First-principles data

Crystal	Space group	Functional	Result
BaSrHfSnO6	F-43m	DFT (r2SCAN)	largest purely electronic Pockels coefficient r_el 0.01 pm/V; refractive index n 2.012
Ag3AsS4	I-42m	DFT (r2SCAN)	largest purely electronic Pockels coefficient r_el 4.68 pm/V
strontium bismuth tantalate	Aea2	DFT (r2SCAN)	largest purely electronic Pockels coefficient r_el 1.03 pm/V
Ba4B11O20F	Cmc21	DFT (r2SCAN)	largest purely electronic Pockels coefficient r_el 0.51 pm/V
C2H12N6O8S2Zn	I-42d	r²SCAN and r²SCAN+rVV10	largest purely electronic Pockels coefficient r_el 0.66 pm/V
Pb4SeBr6	Imm2	r²SCAN and r²SCAN+rVV10	largest purely electronic Pockels coefficient r_el 0.94 pm/V
yttrium gallium zirconium oxide Y3Ga5ZrO14	P321	DFT (r2SCAN)	largest purely electronic Pockels coefficient r_el 0.56 pm/V
tungsten(VI) oxide	P63cm	DFT (r2SCAN)	largest purely electronic Pockels coefficient r_el 5.38 pm/V
Sr2AlSbS5	Cmc21	DFT (r2SCAN)	largest purely electronic Pockels coefficient r_el 0.91 pm/V
magnesium titanium molybdenum oxide MgTiMoO6	P42nm	DFT (r2SCAN)	largest purely electronic Pockels coefficient r_el 0.98 pm/V
Ge2Ta2O7	Cmc21	DFT (r2SCAN)	largest purely electronic Pockels coefficient r_el 0.80 pm/V
strontium aluminum chromium oxide Sr4Al6CrO16	I-4m2	DFT (r2SCAN)	largest purely electronic Pockels coefficient r_el 0.58 pm/V
SrTaO2N	Ima2	DFT (r2SCAN)	largest purely electronic Pockels coefficient r_el 1.34 pm/V